{"compound": "SbB7N8", "space_group": "P-6m2", "system": "fixed AlB7N8 cell", "method": "r2SCAN+rVV10", "near-Fermi-level density of states (DOS, window half-width ≈ 0.4 eV) [states/eV per atom]": 0.055}
{"compound": "WV3Se7Te", "space_group": "P3m1", "method": "r2SCAN+rVV10", "near-Fermi-level density of states (DOS, window half-width ≈ 0.4 eV) [states/eV per atom]": 0.215, "spin polarization P close to the Fermi level [%]": -24.16, "largest atomic spin magnetic moment [Bohr magnetons]": 1.088}